Calculated properties

Formula; Symmetry; System; Theory; Remark; Result
orthorhombic Mo₃W₂Ta₃; Immm, no. 71; (100) facet, 4.8-Å-thick slab; HSE06; -; work function 3.71 eV
monoclinic AlLa₂SrO; P2/m, no. 10; point defect Cl_O, 1-in-6 replacement; r2SCAN; -; density of states N(E) averaged over approximately E_F ± 0.4 eV 0.536 states/eV per atom
monoclinic VMoReSe₅Te; Cm, no. 8; -; SevenNet-l3i5 (machine-learned potential); doubtful: it includes the strain energy of another functional's geometry; ΔE_mix vs. Cm Mo₂VSe₅Te and Cm Re₂VSe₅Te 15.97 meV/atom
tetragonal GaZnNb; P4/nmm, no. 129; (100) facet, 9.2-Å-thick slab; PBEsol; -; density of states N(E) averaged over approximately E_F ± 0.2 eV 0.578 states/eV per atom
A15 AuTi₃; -; point defect In_Ti, 1-in-24 replacement; SOGGA; doubtful: it includes the strain energy of another functional's geometry; substitutional energy 0.72 eV
anti-rutile Ti₂N; -; -; r2SCAN; -; density of states N(E) averaged over approximately E_F ± 0.4 eV 0.468 states/eV per atom
InGeS3; -; sheet; HSE06; -; "lattice parameter a 6.312 Å; separation of the outermost nuclei along the surface normal 3.359 Å"
TiSnPt2Se8; C2/m; neutral Sn interstitial, 24-atom cell; r2SCAN; -; density of states N(E) averaged over approximately E_F ± 0.4 eV 0.274 states/eV per atom
orthorhombic Ti₁₃Si₃; Pmm2, no. 25; -; mBEEF; -; density of states N(E) averaged over approximately E_F ± 0.4 eV 0.992 states/eV per atom
Nb₂HfGe; -; thin film exposing the (001) face, thickness t ≈ 8 Å (ordered-cell indices), V substitution at the outermost Nb sites; PBEsol; -; work function 4.20 eV
KSnFBr2; P21/m; sheet, 2 layers; HSE06+D3; -; E_vac − E_CBM 2.61 eV
ScTaCr4; F-43m; Zr substituting for Sc, 1 in 4; HSE06; -; substitutional energy -0.45 eV
LaNiSb2; P4/nmm; neutral Sb-on-Ni antisite, 32-atom cell; r2SCAN; -; density of states N(E) averaged over approximately E_F ± 0.4 eV 0.535 states/eV per atom
orthorhombic AlZr₃O; Cmcm, no. 63; neutral point defect V_O, calculated in a cell of 30 atoms; r2SCAN; -; density of states N(E) averaged over approximately E_F ± 0.4 eV 0.647 states/eV per atom
rhombohedral ZnHf₂N; R3̄m, no. 166; (112̄0) facet, 8.0-Å-thick slab; r2SCAN; -; "mean distance to the closest neighbouring atom 2.310 Å; slab thickness between the outermost nuclei 6.342 Å; shortest interatomic contact 2.077 Å"
tetragonal Ir₂USi₂; P4/nmm, no. 129; (100) facet, 6.1-Å-thick slab; PBEsol+SOC; not the ground state; "density of states N(E) averaged over approximately E_F ± 0.2 eV 1.590 states/eV per atom; highest spin magnetic moment among all atomic sites 1.729 μB; largest orbital moment magnitude on any atom 2.616 μB"
tetragonal TaKCsBr₄I₂; I4̄m2, no. 119; -; PBEsol; doubtful: the cell and its end members may not have kept one structure; ΔE_mix vs. I4/mmm Cs₂TaBr₄I₂ and I4/mmm K₂TaBr₄I₂ 3.030 meV/atom
Ru3Co; P63/mmc; (10-10) surface, 4.6 Å film; vdW-DF3-opt1; -; density of states N(E) averaged over approximately E_F ± 0.2 eV 1.708 states/eV per atom
orthorhombic InAgCa₂; Pmma, no. 51; -; PBEsol; -; formation energy per atom -0.40 eV per atom
MgPtAu6; C2/m; neutral Au-on-Pt antisite, 32-atom cell; HSE06; -; density of states N(E) averaged over approximately E_F ± 0.4 eV 0.256 states/eV per atom
Sr3Ni; P6322; -; PBEsol; -; average volume per atom 38.7 A^3/atom
Ge5Si11; Cm; -; TASK; -; "computed largest energy gap near the Fermi level 1.045 eV; computed energy of the lowest unoccupied state relative to the highest occupied state 1.045 eV"
TiPtAu; P4/nmm; (101) surface, 9.3 Å film; PBEsol; -; surface energy 2.37 J m-2
triclinic Ga₃PtY₃; P1̄, no. 2; -; r2SCAN; -; "lattice parameter a 4.325 Å; unit-cell parameter b 5.753 Å; cell length c 13.59 Å"